First-principles data

P in the symmetric tilt Σ3(112)/[1-10] GB of fcc Rh, substituting on the most compressed Rh site, one solute atom per 0.71 nm² / r2SCAN (remark: this method missed its lab check) / E_seg vs. substitutional solute in bulk Rh (E_seg < 0: segregation favored) -0.04 eV